DFT results

Compound & System & Theory & Remark & Result \\
\hline
the reaction Rh(CH2CHCHCH2)* → Rh* + CH2CHCHCH2* on Rh(211) & - & rev-vdW-DF2 & the saddle is mainly another motion than the bond's breaking & Rh-C distance in the transition state (breaking bond) 2.13 Å; magnitude of the transition state's imaginary frequency (rigid slab) 85 cm-1; net Bader charge on the adsorbate in the transition state -0.10 e; zero-point correction to the forward barrier -0.01 eV \\
amorphous 1:4:1 indium-gallium-zinc oxide & O atom (bonded to 4 Ga; 3.62 Å from the defect) at an O vacancy (charge 0; the missing O was bonded to 3 Ga; nearest metals Ga at 1.6 Å, Ga at 1.7 Å, Ga at 2.4 Å, Ga at 2.8 Å and Ga at 3.2 Å) & DFT (r2SCAN) & not checked against measurements; a learned potential made the glass; with the core hole its sign may differ & initial-state O 1s binding-energy shift (relative to its element's mean in the defect-free film) -0.31 eV; initial-state O 1s binding-energy shift (relative to the same atom without the defect) 0.03 eV \\